Q: What does optB88-vdW//rev-vdW-DF2 give for MoCl₄ adsorbed on NH-precovered Mo(110) with 10.7 NH per nm² (A = 1.12 nm²) (remark: the same calculation in rev-vdW-DF2 missed its lab check on clean surfaces; an adsorbed state may be short-lived)?
A: The surface binding energy of the adsorbate, Eb (negative if bound) is -3.06 eV.